Relaxed structures from a DFT study of interstitial K near the interface of Si4O5N2 on Si(001)

They can include metastable forms and reference structures, such as a clean host or a free molecule. Learned potentials proposed many of the starting structures, and made any amorphous part.

A periodic cell (H6KN22O54Si154, charge +1), relaxed in r2SCAN:
237
Lattice="11.5491 0 0 0 11.5491 0 -0.5436 -0.5228 28.8671" pbc="T T T"
O 10.931 7.197 0.122
O 3.303 11.326 0.338
O 0.412 11.377 0.309
Si 10.314 11.415 0.506
Si 9.272 3.811 0.556
Si 4.946 11.296 0.645
Si 2.191 3.603 0.66
Si 5.172 3.359 0.798
O 5.307 6.216 0.796
Si 9.492 7.404 0.979
Si 4.732 7.727 0.996
Si 1.851 11.406 1.141
Si 2.365 7.704 1.196
Si 9.556 1.786 1.818
Si 9.581 9.564 1.941
Si 5.47 1.534 2.129
Si 5.523 5.24 2.138
Si 1.832 5.573 2.057
Si 9.394 5.493 2.224
O 5.698 8.209 2.171
Si 1.853 1.882 2.252
Si 5.596 9.859 2.443
Si 1.819 9.541 2.485
Si 7.583 1.765 3.275
Si 11.353 1.895 3.417
Si 11.415 5.585 3.437
Si 7.446 5.619 3.483
Si 7.711 9.735 3.457
Si 3.67 5.585 3.563
Si 11.32 9.488 3.555
Si 3.703 1.776 3.659
Si 3.698 9.667 3.829
Si 7.529 7.659 4.732
Si 11.36 -0.055 4.807
Si 7.524 3.668 4.784
Si 11.362 7.522 4.834
Si 7.623 0.011 4.872
Si 11.392 3.732 4.876
Si 3.718 7.569 4.902
Si 3.711 3.718 4.968
Si 3.648 -0.013 5.128
Si 9.502 -0.04 6.247
Si 9.44 3.73 6.2
Si 1.745 7.569 6.204
Si 5.664 7.593 6.205
Si 9.423 7.567 6.17
Si 1.657 -0.065 6.291
Si 5.683 -0.077 6.259
Si 1.748 3.713 6.268
Si 5.662 3.702 6.253
Si 9.455 9.52 7.533
Si 5.642 1.803 7.634
Si 9.476 1.843 7.626
Si 1.75 5.664 7.599
Si 5.66 5.663 7.575
Si 9.428 5.663 7.569
Si 1.71 9.51 7.553
Si 5.628 9.517 7.573
Si 1.719 1.821 7.653
Si 3.684 1.783 8.944
Si 3.704 5.663 8.933
Si 3.652 9.525 8.884
Si 7.546 9.523 8.93
Si 11.363 9.52 8.927
Si 7.548 1.796 8.98
Si 11.375 1.82 9.01
Si 7.541 5.661 8.973
Si 11.362 5.665 8.951
Si -0.171 -0.132 10.339
Si 3.659 -0.142 10.298
Si 7.528 -0.131 10.342
Si -0.171 3.737 10.33
Si 3.686 3.707 10.278
Si 7.524 3.717 10.304
Si -0.173 7.62 10.293
Si 3.661 7.626 10.268
Si 7.535 7.614 10.298
Si 5.596 3.711 11.648
Si 9.436 3.674 11.642
Si 9.463 7.634 11.647
Si 5.583 7.687 11.622
Si 1.766 -0.146 11.705
Si 5.562 -0.137 11.673
Si 9.457 -0.13 11.703
Si 1.776 3.686 11.658
Si 1.749 7.586 11.669
Si 9.474 5.642 12.86
Si 5.531 5.721 12.859
Si 5.556 1.778 13.027
Si 1.752 5.614 12.977
Si 1.744 1.778 13.075
Si 9.439 1.785 13.072
Si 1.801 9.486 13.092
Si 5.609 9.548 13.121
Si 9.444 9.519 13.091
Si 7.507 5.795 14.055
Si -0.219 5.455 14.258
Si 3.688 5.692 14.318
Si 7.47 1.738 14.389
Si -0.156 9.439 14.409
Si -0.189 1.726 14.453
Si 3.67 1.829 14.45
Si 3.707 9.479 14.536
Si 7.546 9.647 14.523
Si 7.307 3.87 15.287
Si -0.138 7.381 15.53
Si 7.507 7.572 15.595
Si -0.196 -0.222 15.82
Si 3.728 -0.086 15.828
Si -0.275 3.627 15.844
Si 3.601 3.825 15.754
Si 3.716 7.492 15.874
Si 7.608 0.001 16.068
Si 9.046 3.862 16.743
Si 5.609 4.459 16.808
Si 9.466 7.099 16.763
Si 5.751 6.814 16.94
Si 1.67 6.889 16.925
Si 1.737 0.186 17.031
H 1.722 1.684 17.056
Si 1.691 4.383 17.07
Si 5.569 -0.033 17.324
N 9.251 5.44 17.384
Si 9.662 -0.038 17.484
O 8.291 2.773 17.795
O 1.353 7.86 18.221
O 5.353 10.119 18.227
N 5.636 1.354 18.444
O 6.027 3.967 18.357
N 9.746 7.631 18.411
O 6.224 7 18.506
O 9.448 10.232 18.465
O 10.218 1.106 18.556
Si 6.887 2.612 18.619
O 1.975 3.714 18.554
Si 9.661 6 18.921
Si 1.828 -0.057 19.361
O 11.098 5.423 19.412
Si 9.359 8.93 19.416
N 3.543 -0.104 19.628
O 3.398 8.665 19.574
Si 4.411 9.938 19.563
Si 1.788 8.373 19.68
Si 4.521 1.322 19.799
Si 7.092 7.062 19.87
N 1.028 1.483 19.956
Si 1.899 3.034 20.027
N 7.773 8.656 20.015
Si 10.854 1.31 20.051
O 7.381 2.326 20.128
N 8.425 5.9 20.085
N 1.165 9.986 20.053
N 3.46 2.525 20.584
O 1.322 7.091 20.659
O 7.539 -0.303 20.807
Si 0.406 5.693 20.768
O 10.342 9.016 20.759
O 5.392 9.7 20.83
O 10.128 2.492 20.901
H 6.112 6.832 20.933
O 10.608 -0.009 20.954
O 1.277 4.286 20.964
Si 6.999 9.742 21.067
Si 7.024 1.181 21.242
Si -0.122 10.168 21.177
N 5.343 1.152 21.359
Si 8.954 5.622 21.68
N 10.678 5.877 21.948
H 2.855 0.52 22.085
Si 3.848 1.599 22.073
O 8.597 4.139 22.225
Si 9.232 2.654 22.263
O 7.976 1.637 22.47
O 8.068 6.675 22.543
O 7.318 9.272 22.606
O 0.522 10.266 22.68
Si 7.228 7.815 23.302
O 5.636 7.443 23.373
O 10.169 2.42 23.559
H 0.959 4.465 23.56
Si 10.901 6.137 23.62
O 3.915 1.992 23.667
O 10.833 7.706 24.047
N 0.759 5.289 24.114
Si 1.013 10.804 24.146
H 7.116 4.344 24.238
O 2.539 -0.198 24.345
O 3.244 8.094 24.336
O 9.623 5.52 24.416
O 0.075 0.492 24.588
Si 4.715 7.508 24.69
Si 3.601 0.911 24.876
Si 10.493 1.595 24.907
N 7.819 7.719 24.914
N 7.115 4.901 25.082
N 0.893 9.426 25.163
O 4.956 0.166 25.349
O 4.593 5.993 25.344
Si 8.37 6.058 25.28
Si 10.913 8.692 25.342
O 9.793 9.846 25.449
Si 2.169 8.377 25.528
O 9.211 0.851 25.561
Si 1.218 5.334 25.741
N 5.364 8.556 25.896
O 11.028 2.673 25.978
O 1.716 6.87 25.972
O 2.365 4.219 26.142
Si 5.754 5.066 26.068
Si 7.058 8.784 26.055
N 7.276 10.5 26.054
O 3.055 1.728 26.174
Si 8.91 10.964 26.245
Si 5.924 -0.121 26.636
N 5.046 3.631 26.719
O 10.897 7.825 26.701
O 2.921 8.994 26.82
Si 3.359 3.138 26.908
N -0.014 5.149 26.934
N 8.853 6.086 26.909
O 6.444 1.282 27.269
Si -0.424 3.522 27.338
Si 4.471 9.047 27.268
O 6.272 5.955 27.351
Si 10.452 6.421 27.384
O 7.459 8.306 27.559
K 3.305 5.928 27.672
O 9.245 10.999 27.834
Si 6.047 2.736 27.898
Si 7.614 6.711 27.93
N 5.042 10.555 27.868
O 0.691 2.793 28.239
O 9.845 3.541 28.281
O 7.4 3.423 28.457
O 4.583 7.988 28.492
N 3.168 3.102 28.665
H 1.39 7.38 28.651

A periodic cell (H6KN22O54Si154, charge +2, net moment 1 μB), relaxed in r2SCAN:
237
Lattice="11.5491 0 0 0 11.5491 0 -0.5436 -0.5228 28.8671" pbc="T T T"
O 10.931 7.194 0.126
O 0.411 11.376 0.322
O 3.304 11.327 0.35
Si 10.313 11.416 0.506
Si 9.271 3.812 0.556
Si 4.948 11.296 0.644
Si 2.19 3.599 0.659
Si 5.17 3.356 0.796
O 5.307 6.214 0.802
Si 9.492 7.402 0.977
Si 4.734 7.726 0.998
Si 1.851 11.404 1.147
Si 2.365 7.701 1.198
Si 9.556 1.786 1.824
Si 9.579 9.561 1.945
Si 5.472 1.534 2.133
Si 5.523 5.237 2.14
Si 1.834 5.571 2.063
Si 9.395 5.494 2.229
O 5.696 8.207 2.177
Si 1.852 1.882 2.26
Si 5.596 9.857 2.448
Si 1.82 9.535 2.491
Si 7.584 1.764 3.279
Si 11.353 1.894 3.422
Si 11.417 5.582 3.44
Si 7.447 5.616 3.486
Si 7.71 9.734 3.462
Si 3.67 5.58 3.566
Si 11.319 9.489 3.559
Si 3.705 1.772 3.661
Si 3.698 9.664 3.835
Si 7.529 7.657 4.735
Si 11.361 -0.057 4.816
Si 7.525 3.667 4.789
Si 11.365 7.521 4.838
Si 7.624 0.01 4.877
Si 11.392 3.732 4.882
Si 3.72 7.564 4.909
Si 3.711 3.715 4.973
Si 3.65 -0.015 5.135
Si 9.44 3.728 6.204
Si 1.747 7.566 6.208
Si 5.665 7.591 6.208
Si 9.424 7.566 6.171
Si 1.66 -0.068 6.298
Si 5.685 -0.08 6.265
Si 9.502 -0.043 6.253
Si 1.75 3.71 6.271
Si 5.663 3.699 6.256
Si 9.456 9.517 7.536
Si 5.642 1.804 7.64
Si 9.477 1.842 7.63
Si 1.751 5.661 7.602
Si 5.658 5.661 7.577
Si 9.43 5.661 7.57
Si 1.715 9.506 7.56
Si 5.629 9.515 7.577
Si 1.722 1.82 7.659
Si 3.686 1.778 8.949
Si 3.705 5.66 8.934
Si 3.658 9.522 8.89
Si 7.548 9.519 8.932
Si 11.364 9.517 8.928
Si 7.55 1.791 8.982
Si 11.375 1.814 9.011
Si 7.542 5.658 8.972
Si 11.362 5.663 8.951
Si -0.169 -0.136 10.338
Si 3.66 -0.143 10.304
Si 7.529 -0.134 10.342
Si -0.169 3.735 10.327
Si 3.685 3.707 10.28
Si 7.524 3.716 10.302
Si -0.171 7.616 10.291
Si 3.662 7.62 10.27
Si 7.534 7.61 10.296
Si 5.598 3.705 11.647
Si 9.438 3.666 11.64
Si 9.463 7.631 11.644
Si 5.586 7.682 11.625
Si 1.765 -0.151 11.707
Si 5.567 -0.142 11.677
Si 9.458 -0.137 11.7
Si 1.775 3.682 11.659
Si 1.749 7.585 11.67
Si 9.475 5.638 12.852
Si 5.525 5.714 12.857
Si 5.555 1.777 13.027
Si 1.751 5.613 12.971
Si 1.744 1.774 13.073
Si 9.44 1.777 13.067
Si 1.801 9.482 13.094
Si 5.609 9.543 13.121
Si 9.444 9.515 13.088
Si 7.509 5.787 14.056
Si -0.221 5.45 14.258
Si 3.684 5.688 14.321
Si 7.475 1.729 14.392
Si -0.159 9.435 14.411
Si -0.189 1.718 14.454
Si 3.668 1.823 14.453
Si 3.707 9.476 14.538
Si 7.548 9.642 14.524
Si 7.3 3.862 15.283
Si -0.137 7.376 15.528
Si 7.504 7.567 15.59
Si -0.195 -0.227 15.821
Si 3.725 -0.091 15.83
Si -0.273 3.623 15.837
Si 3.597 3.818 15.752
Si 3.715 7.49 15.874
Si 7.607 -0.006 16.069
Si 9.044 3.854 16.746
Si 5.607 4.455 16.81
Si 9.465 7.091 16.767
Si 5.751 6.811 16.944
Si 1.668 6.887 16.931
Si 1.736 0.18 17.037
H 1.716 1.679 17.048
Si 1.691 4.378 17.076
Si 5.566 -0.038 17.33
N 9.251 5.432 17.381
Si 9.665 -0.043 17.491
O 8.286 2.767 17.788
O 1.348 7.86 18.219
O 5.351 10.112 18.223
N 5.633 1.35 18.442
O 6.027 3.962 18.353
N 9.742 7.624 18.409
O 6.23 6.994 18.503
O 9.449 10.223 18.46
O 10.217 1.103 18.555
Si 6.884 2.605 18.622
O 1.974 3.703 18.552
Si 9.658 5.994 18.926
Si 1.828 -0.062 19.37
O 11.098 5.418 19.408
Si 9.358 8.923 19.419
N 3.543 -0.11 19.625
O 3.397 8.658 19.567
Si 4.411 9.931 19.564
Si 1.788 8.369 19.683
Si 4.52 1.317 19.803
Si 7.091 7.057 19.875
N 1.027 1.476 19.956
Si 1.898 3.028 20.031
N 7.772 8.651 20.015
Si 10.852 1.305 20.055
O 7.382 2.32 20.126
N 8.422 5.893 20.085
N 1.165 9.981 20.055
N 3.459 2.519 20.585
O 1.321 7.084 20.654
O 7.538 -0.307 20.802
Si 0.404 5.688 20.769
O 10.344 9.008 20.757
O 5.392 9.694 20.828
O 10.604 -0.017 20.949
O 10.127 2.488 20.902
H 6.105 6.826 20.931
O 1.274 4.281 20.96
Si 6.999 9.739 21.069
Si 7.025 1.176 21.244
Si -0.123 10.162 21.181
N 5.344 1.149 21.359
Si 8.953 5.617 21.684
N 10.678 5.874 21.947
H 2.857 0.516 22.086
Si 3.849 1.595 22.078
O 8.596 4.134 22.226
Si 9.233 2.65 22.266
O 7.977 1.632 22.47
O 8.066 6.674 22.54
O 7.32 9.27 22.606
O 0.52 10.264 22.681
Si 7.228 7.814 23.304
O 5.637 7.443 23.374
O 10.171 2.417 23.561
H 0.954 4.458 23.567
Si 10.902 6.134 23.621
O 3.917 1.988 23.67
O 10.834 7.703 24.05
N 0.759 5.285 24.116
Si 1.013 10.801 24.149
H 7.116 4.34 24.241
O 2.54 -0.201 24.346
O 3.244 8.094 24.34
O 9.622 5.517 24.414
O 0.076 0.489 24.591
Si 4.715 7.507 24.69
Si 3.6 0.907 24.879
Si 10.493 1.592 24.908
N 7.819 7.716 24.916
N 7.116 4.896 25.085
N 0.894 9.424 25.166
O 4.594 5.991 25.345
Si 8.371 6.054 25.28
Si 10.913 8.69 25.344
O 4.955 0.163 25.354
Si 2.169 8.375 25.53
O 9.793 9.843 25.454
O 9.211 0.849 25.564
Si 1.218 5.332 25.743
N 5.365 8.553 25.899
O 11.027 2.671 25.981
O 1.716 6.868 25.975
O 2.365 4.218 26.147
Si 5.754 5.064 26.068
Si 7.059 8.781 26.057
N 7.277 10.498 26.059
O 3.055 1.725 26.177
Si 8.911 10.963 26.246
Si 5.926 -0.123 26.637
N 5.046 3.629 26.722
O 10.897 7.823 26.705
O 2.92 8.989 26.826
Si 3.359 3.136 26.906
N -0.014 5.147 26.938
N 8.854 6.082 26.91
O 6.446 1.279 27.274
Si -0.425 3.521 27.338
Si 4.471 9.045 27.269
O 6.27 5.951 27.355
Si 10.452 6.419 27.385
O 7.459 8.303 27.563
K 3.311 5.932 27.668
O 9.246 11 27.838
Si 6.047 2.734 27.896
Si 7.614 6.708 27.928
N 5.042 10.554 27.872
O 0.685 2.79 28.247
O 9.843 3.539 28.285
O 7.395 3.422 28.468
O 4.585 7.992 28.5
N 3.167 3.098 28.668
H 1.385 7.381 28.655

A periodic cell (H6KN22O54Si154, charge +1), relaxed in r2SCAN:
237
Lattice="11.5491 0 0 0 11.5491 0 -0.5436 -0.5228 28.8671" pbc="T T T"
O 3.135 0.122 0.119
O 10.94 7.184 0.118
O 0.347 11.453 0.286
Si 4.753 0.036 0.486
Si 10.26 11.436 0.53
Si 2.218 3.625 0.644
Si 9.301 3.82 0.558
Si 5.24 3.613 0.796
Si 9.513 7.415 0.979
Si 4.63 8.125 1.026
Si 2.298 7.698 1.115
Si 1.791 11.526 1.074
O 5.629 6.84 1.242
Si 9.529 1.795 1.835
Si 5.475 1.713 2.048
Si 1.825 5.588 2.037
Si 9.717 9.537 1.97
Si 5.113 9.973 2.139
Si 5.58 5.484 2.196
Si 9.397 5.501 2.226
Si 1.82 1.936 2.269
O 6.748 9.949 2.25
Si 1.862 9.589 2.378
Si 7.563 1.716 3.267
Si 11.33 1.912 3.432
Si 11.421 5.581 3.434
Si 7.857 9.609 3.418
Si 3.66 5.593 3.549
Si 3.712 1.785 3.615
Si 7.496 5.553 3.553
Si 11.432 9.504 3.552
Si 3.654 9.624 3.846
Si 7.551 7.607 4.748
Si 7.61 -0.085 4.832
Si 11.376 -0.048 4.808
Si 7.531 3.592 4.811
Si 11.401 7.526 4.821
Si 3.714 3.713 4.947
Si 11.386 3.741 4.889
Si 3.71 7.54 4.918
Si 3.659 -0.014 5.092
Si 5.683 -0.106 6.242
Si 9.494 -0.064 6.222
Si 9.443 3.712 6.219
Si 1.75 7.558 6.228
Si 5.67 7.577 6.206
Si 9.457 7.566 6.169
Si 1.677 -0.053 6.282
Si 1.756 3.713 6.262
Si 5.657 3.686 6.252
Si 1.72 9.518 7.549
Si 9.464 9.514 7.532
Si 5.641 1.78 7.621
Si 9.479 1.815 7.621
Si 5.659 5.648 7.575
Si 1.756 5.651 7.61
Si 9.438 5.658 7.569
Si 5.627 9.502 7.572
Si 1.728 1.823 7.652
Si 3.691 1.772 8.944
Si 3.71 5.652 8.94
Si 3.656 9.517 8.887
Si 7.55 9.516 8.925
Si 11.372 9.518 8.925
Si -0.17 1.804 9.005
Si 7.548 1.784 8.971
Si 7.545 5.659 8.969
Si 11.365 5.653 8.956
Si 3.662 -0.15 10.301
Si -0.165 -0.14 10.342
Si 7.529 -0.138 10.338
Si -0.171 3.723 10.328
Si 3.693 3.696 10.281
Si 7.527 3.709 10.294
Si -0.168 7.614 10.289
Si 3.663 7.618 10.27
Si 7.535 7.61 10.296
Si 5.603 3.707 11.646
Si 9.436 3.668 11.639
Si 9.465 7.632 11.642
Si 5.585 7.684 11.623
Si 1.771 -0.153 11.709
Si 5.566 -0.141 11.674
Si 9.458 -0.134 11.701
Si 1.778 3.677 11.655
Si 1.75 7.58 11.67
Si 9.475 5.639 12.855
Si 5.534 5.718 12.858
Si 5.56 1.776 13.027
Si 1.753 5.606 12.975
Si 1.746 1.773 13.076
Si 9.439 1.781 13.071
Si 1.802 9.48 13.096
Si 5.611 9.545 13.123
Si 9.445 9.516 13.09
Si 7.51 5.794 14.054
Si -0.22 5.453 14.255
Si 3.689 5.69 14.317
Si 7.472 1.737 14.39
Si 3.672 1.829 14.45
Si -0.157 9.437 14.41
Si -0.189 1.724 14.452
Si 3.709 9.477 14.538
Si 7.549 9.645 14.524
Si 7.309 3.87 15.288
Si -0.139 7.378 15.53
Si 7.509 7.57 15.597
Si -0.197 -0.222 15.82
Si 3.728 -0.086 15.827
Si -0.278 3.627 15.842
Si 3.601 3.824 15.755
Si 3.718 7.49 15.875
Si 7.608 0.001 16.067
Si 9.046 3.864 16.747
Si 5.609 4.46 16.807
Si 9.466 7.097 16.767
Si 5.755 6.814 16.945
Si 1.669 6.891 16.924
Si 1.736 0.19 17.029
H 1.722 1.689 17.049
Si 1.687 4.386 17.065
Si 5.569 -0.031 17.323
N 9.252 5.44 17.394
Si 9.662 -0.033 17.484
O 8.29 2.773 17.794
O 1.35 7.86 18.221
O 5.352 10.121 18.225
N 5.636 1.356 18.442
O 6.026 3.969 18.356
N 9.744 7.635 18.413
O 6.232 6.997 18.51
O 9.449 10.237 18.464
O 10.217 1.115 18.552
Si 6.886 2.615 18.619
O 1.961 3.722 18.552
Si 9.661 6.005 18.93
Si 1.824 -0.048 19.359
O 11.097 5.43 19.424
Si 9.359 8.936 19.417
N 3.54 -0.098 19.623
O 3.395 8.671 19.57
Si 4.408 9.944 19.56
Si 1.786 8.38 19.679
Si 4.519 1.328 19.795
Si 7.096 7.069 19.877
Si 10.847 1.318 20.05
N 1.022 1.491 19.956
Si 1.893 3.043 20.025
N 7.772 8.665 20.015
N 1.162 9.994 20.048
O 7.378 2.333 20.129
N 8.432 5.912 20.101
N 3.455 2.533 20.572
O 1.322 7.101 20.662
O 7.532 -0.293 20.81
Si 0.408 5.704 20.777
O 10.342 9.02 20.759
O 5.388 9.707 20.828
O 10.597 -0.005 20.942
O 10.122 2.498 20.905
H 6.114 6.842 20.939
O 1.284 4.299 20.969
Si 6.994 9.751 21.067
Si 7.017 1.191 21.245
Si -0.126 10.178 21.173
N 5.336 1.166 21.359
Si 8.964 5.634 21.698
N 10.692 5.886 21.97
H 2.858 0.521 22.076
Si 3.835 1.614 22.063
O 8.604 4.151 22.238
Si 9.229 2.661 22.27
O 7.967 1.65 22.473
O 8.068 6.681 22.56
O 7.309 9.278 22.604
O 0.521 10.297 22.67
Si 7.214 7.824 23.305
O 5.622 7.45 23.37
O 3.871 2.037 23.648
O 10.158 2.419 23.568
H 1.185 4.72 23.554
Si 10.911 6.18 23.64
O 10.762 7.758 24.023
Si 1 10.82 24.146
H 7.119 4.379 24.238
N 0.805 5.425 24.174
O 2.522 -0.167 24.348
O 3.211 8.087 24.341
O 9.646 5.542 24.443
O 0.054 0.496 24.602
Si 4.698 7.536 24.687
Si 3.579 0.955 24.862
Si 10.482 1.608 24.921
N 7.802 7.742 24.92
N 7.124 4.933 25.083
N 0.866 9.428 25.138
O 4.964 0.246 25.303
Si 8.378 6.089 25.284
Si 10.883 8.716 25.334
O 4.604 6.033 25.37
Si 2.163 8.421 25.549
O 9.771 9.87 25.49
O 9.202 0.876 25.594
Si 1.275 5.423 25.808
N 5.342 8.628 25.852
O 11.015 2.694 25.984
Si 7.033 8.817 26.048
N 7.253 10.536 26.049
Si 5.765 5.097 26.067
O 1.815 6.928 26.135
O 3.044 1.772 26.166
O 2.41 4.292 26.171
Si 8.883 10.991 26.271
Si 5.909 -0.06 26.602
N 5.065 3.651 26.693
O 10.899 7.819 26.675
O 2.895 9.207 26.748
Si 3.376 3.173 26.901
N -0.002 5.172 26.936
N 8.843 6.112 26.918
Si 4.434 9.141 27.21
O 6.428 1.324 27.275
Si -0.383 3.54 27.337
O 6.267 5.939 27.398
Si 10.45 6.426 27.379
O 7.416 8.326 27.553
N 4.984 10.654 27.82
Si 6.085 2.795 27.883
K 3.498 5.835 27.877
Si 7.605 6.742 27.944
O 9.164 11.009 27.87
O 0.774 2.805 28.184
O 7.483 3.43 28.39
O 9.94 3.552 28.355
O 4.508 8.009 28.35
H 1.312 7.349 28.576
N 3.211 3.17 28.668

A periodic cell (H6KN22O54Si154, charge +1), relaxed in r2SCAN:
237
Lattice="11.5491 0 0 0 11.5491 0 -0.5436 -0.5228 28.8671" pbc="T T T"
O 10.933 7.19 0.147
O 3.283 11.315 0.348
O 0.395 11.39 0.3
Si 10.301 11.428 0.522
Si 2.178 3.589 0.637
Si 9.287 3.802 0.567
Si 4.931 11.338 0.626
Si 5.19 3.523 0.763
Si 9.49 7.418 1
Si 5.235 7.525 0.979
Si 1.827 11.414 1.143
Si 2.019 7.727 1.232
O 3.677 7.834 1.255
Si 9.559 1.795 1.839
O 6.2 8.359 1.929
Si 1.719 5.543 2.043
Si 5.551 5.455 2.021
Si 9.544 9.59 1.965
Si 5.466 1.65 2.066
Si 1.854 1.889 2.247
Si 9.355 5.499 2.23
Si 5.646 9.883 2.384
Si 1.701 9.589 2.535
Si 7.567 1.802 3.268
Si 11.355 1.911 3.427
Si 3.652 5.602 3.462
Si 11.358 5.573 3.468
Si 7.419 5.665 3.487
Si 7.698 9.801 3.516
Si 3.717 1.773 3.63
Si 11.239 9.54 3.62
Si 3.711 9.575 3.715
Si 7.519 7.697 4.749
Si 11.337 -0.013 4.848
Si 7.501 3.703 4.775
Si 11.335 7.534 4.842
Si 7.624 0.077 4.903
Si 3.708 3.74 4.904
Si 11.368 3.734 4.901
Si 3.702 7.537 4.872
Si 3.675 -0.079 5.032
Si 1.694 -0.07 6.249
Si 5.665 -0.071 6.247
Si 1.758 3.731 6.242
Si 5.636 3.721 6.234
Si 9.412 3.747 6.209
Si 1.736 7.569 6.19
Si 5.641 7.599 6.199
Si 9.408 7.582 6.189
Si 9.491 0.007 6.285
Si 1.714 9.517 7.534
Si 9.445 9.544 7.539
Si 1.738 1.824 7.616
Si 5.618 1.817 7.616
Si 1.746 5.67 7.591
Si 5.647 5.672 7.571
Si 9.417 5.676 7.58
Si 5.616 9.526 7.566
Si 9.459 1.878 7.656
Si 3.677 1.796 8.943
Si 3.696 5.673 8.932
Si 11.36 5.672 8.948
Si 3.646 9.534 8.88
Si 7.534 9.532 8.929
Si 11.366 9.533 8.916
Si -0.158 1.833 8.991
Si 7.52 1.81 8.982
Si 7.526 5.668 8.976
Si -0.168 -0.119 10.327
Si 3.654 -0.132 10.295
Si 7.515 -0.121 10.34
Si -0.162 3.743 10.324
Si 3.681 3.718 10.28
Si 7.509 3.726 10.309
Si -0.172 7.631 10.284
Si 3.657 7.636 10.267
Si 7.527 7.623 10.298
Si 9.437 3.676 11.632
Si 9.462 7.641 11.639
Si 5.578 7.695 11.624
Si 1.764 -0.137 11.703
Si 5.555 -0.13 11.675
Si 9.455 -0.121 11.691
Si 1.776 3.697 11.663
Si 5.587 3.721 11.656
Si 1.746 7.595 11.668
Si 9.477 5.646 12.852
Si 5.528 5.731 12.865
Si 5.551 1.785 13.031
Si 1.752 5.624 12.98
Si 1.743 1.785 13.076
Si 9.439 1.79 13.068
Si 1.8 9.495 13.091
Si 9.444 9.527 13.083
Si 5.606 9.555 13.123
Si 7.511 5.799 14.052
Si -0.22 5.461 14.258
Si 3.686 5.702 14.325
Si 7.472 1.742 14.388
Si -0.158 9.445 14.406
Si -0.189 1.729 14.453
Si 3.667 1.835 14.455
Si 3.705 9.485 14.539
Si 7.548 9.651 14.52
Si 7.312 3.874 15.287
Si -0.136 7.388 15.53
Si 7.513 7.576 15.595
Si -0.196 -0.22 15.822
Si 3.726 -0.081 15.831
Si -0.271 3.631 15.844
Si 3.603 3.831 15.759
Si 3.718 7.499 15.882
Si 7.612 0.003 16.067
Si 9.053 3.865 16.742
Si 5.615 4.461 16.81
Si 9.471 7.104 16.767
Si 5.758 6.816 16.942
Si 1.669 6.897 16.931
Si 1.736 0.18 17.039
H 1.72 1.679 17.071
Si 1.694 4.387 17.075
Si 5.572 -0.03 17.321
N 9.262 5.443 17.383
Si 9.665 -0.042 17.489
O 8.301 2.774 17.794
O 1.346 7.868 18.227
O 5.361 10.12 18.222
N 5.642 1.354 18.443
O 6.037 3.966 18.358
N 9.755 7.631 18.417
O 6.239 6.999 18.506
O 9.45 10.23 18.472
O 10.227 1.097 18.564
Si 6.896 2.61 18.619
O 1.98 3.712 18.557
Si 9.674 5.998 18.921
Si 1.835 -0.06 19.372
O 11.111 5.423 19.414
Si 9.368 8.928 19.426
N 3.551 -0.105 19.627
O 3.404 8.665 19.562
Si 4.418 9.937 19.556
Si 1.795 8.374 19.686
Si 4.53 1.321 19.8
Si 7.104 7.052 19.872
N 1.039 1.48 19.962
Si 1.909 3.032 20.031
N 7.783 8.647 20.025
Si 10.866 1.303 20.057
O 7.393 2.314 20.125
N 8.438 5.89 20.083
N 1.179 9.985 20.08
N 3.47 2.523 20.589
O 1.338 7.088 20.662
O 7.547 -0.316 20.82
Si 0.42 5.693 20.77
O 10.35 9.018 20.771
O 5.395 9.694 20.824
O 10.138 2.49 20.898
H 6.121 6.818 20.93
O 10.627 -0.008 20.974
O 1.286 4.284 20.969
Si 6.999 9.731 21.072
Si 7.034 1.173 21.244
Si -0.112 10.165 21.203
N 5.353 1.148 21.359
Si 8.972 5.613 21.678
N 10.693 5.888 21.95
H 2.864 0.519 22.089
Si 3.861 1.594 22.077
O 8.62 4.132 22.228
Si 9.246 2.644 22.262
O 7.986 1.633 22.47
O 8.077 6.661 22.533
O 7.295 9.25 22.612
O 0.514 10.252 22.718
Si 7.232 7.789 23.3
O 5.649 7.377 23.394
O 10.192 2.393 23.55
H 0.941 4.435 23.56
Si 10.92 6.138 23.623
O 3.94 1.979 23.673
N 0.769 5.27 24.107
O 10.878 7.699 24.087
H 7.074 4.395 24.237
Si 1.029 10.795 24.179
O 2.552 -0.198 24.348
O 9.638 5.511 24.406
O 3.272 8.098 24.369
O 0.095 0.487 24.631
Si 4.738 7.493 24.715
Si 3.616 0.904 24.885
Si 10.497 1.586 24.911
N 7.862 7.713 24.898
N 7.112 4.924 25.099
N 0.942 9.427 25.222
Si 8.395 6.052 25.28
O 4.954 0.135 25.364
O 4.594 6.015 25.445
Si 10.954 8.688 25.383
O 9.829 9.841 25.489
O 9.213 0.84 25.555
Si 2.212 8.357 25.578
Si 1.237 5.321 25.728
N 5.417 8.561 25.871
O 10.981 2.691 25.981
O 1.718 6.853 25.964
Si 7.105 8.776 26.031
O 2.402 4.233 26.123
Si 5.764 5.066 26.115
N 7.296 10.491 26.054
O 3.07 1.73 26.179
Si 8.923 10.962 26.259
Si 5.914 -0.18 26.648
N 5.07 3.603 26.697
O 10.925 7.823 26.742
Si 3.38 3.151 26.89
N 8.892 6.069 26.906
O 2.992 8.84 26.918
N 0.024 5.141 26.95
O 6.384 1.223 27.318
Si -0.409 3.516 27.347
Si 4.566 8.917 27.308
O 6.336 5.851 27.445
Si 10.482 6.409 27.404
O 7.505 8.281 27.529
Si 6.064 2.715 27.886
K 3.068 5.934 27.886
Si 7.662 6.698 27.933
N 5.058 10.466 27.887
O 9.225 11.022 27.853
O 0.721 2.738 28.191
O 7.466 3.334 28.397
O 9.915 3.588 28.362
O 4.836 7.731 28.384
N 3.166 3.164 28.648
H 1.168 7.406 28.662
